the reaction CH2C(C)CH2* + O* → CH2C(C)CH* + OH* on Ru(0001) | optB88-vdW//rev-vdW-DF2 (remark: not checked against measurements) | reaction energy at infinite separation of the adsorbed species 0.91 eV